First-principles data

triclinic Cu2Ga3Al3TeS9 in P1 was studied in r²SCAN, where its D_calc equals 3.65 g/cm^3, its signed distance to the hull of all other phases (positive above) equals 41 meV/atom and its cohesive energy of the solid equals 3.98 eV atom⁻¹. RbNaCa2I6 in C2/m was studied in r²SCAN+rVV10, where its D_calc equals 3.67 g/cm^3, its signed distance to the hull of all other phases (positive above) equals 32 meV/atom and its cohesive energy of the solid equals 3.24 eV atom⁻¹. tetragonal K8Tl3Nb2O6F9 in I4/mmm was studied in r²SCAN, where its D_calc equals 4.52 g/cm^3, its signed distance to the hull of all other phases (positive above) equals 27 meV/atom and its cohesive energy of the solid equals 4.44 eV atom⁻¹. Y6NbO12 in R-3 was studied in r²SCAN, where its D_calc equals 5.29 g/cm^3, its signed distance to the hull of all other phases (positive above) equals 30 meV/atom, its cohesive energy of the solid equals 7.05 eV atom⁻¹ and its Fermi-level density of states equals 0.45 per eV per atom. Within r²SCAN, tetragonal CrTi4N5 in I4/mmm is found to have a D_calc of 5.55 g/cm^3, a signed distance to the hull of all other phases (positive above) of 16 meV/atom, a cohesive energy of the solid of 6.33 eV atom⁻¹ and a Fermi-level density of states of 0.35 per eV per atom. Within r²SCAN, rhombohedral YBiMg2O6 in R3 is found to have a D_calc of 6.03 g/cm^3, a signed distance to the hull of all other phases (positive above) of 25 meV/atom and a cohesive energy of the solid of 5.18 eV atom⁻¹. NaPb12WS14 in R-3 was studied in r²SCAN+rVV10, where its D_calc equals 7.35 g/cm^3, its signed distance to the hull of all other phases (positive above) equals 70 meV/atom and its cohesive energy of the solid equals 3.84 eV atom⁻¹. Within r²SCAN+U, triclinic Ni17Rh2O20 in P-1 is found to have a D_calc of 6.86 g/cm^3.